Calculated properties

| Compound | Symmetry | System | Method | E − E(P3m1) [meV atom⁻¹] |
|---|---|---|---|---|
| 6H-SiC | P63mc | started as P63mc | PET-OMat-S (machine-learned potential) | 1.29 |